Computed values

At the SevenNet-0 (machine-learned potential) level, orthorhombic Mn3Al3Si2Ge [Fmm2] shows a Hill-averaged shear modulus GH of 51.63 GPa, a polycrystalline Young's modulus (Hill) of 139.6 GPa, a highest Γ-point phonon frequency of the simulation cell of 386.6 cm^-1, an E_mix (ref. MnAlSi and MnAlGe, both I4mm) of 9.908 meV per atom, a VRH Poisson's ratio of 0.352 and an aggregate compressional wave velocity VP of 6.450 km/s.